cubic VPbO$_3$ by r2SCAN+U => formation energy from the elements -1.99 eV/atom